Computed values

At the r²SCAN+rVV10 with HSE06 band edges level, Im-3m Ta(110) on C2/c SrGa4O7(001) (remark: this method failed a lab check: a barrier's change between two metals on one substrate) shows an electron barrier height of 0.251 eV and a hole barrier height of 4.12 eV.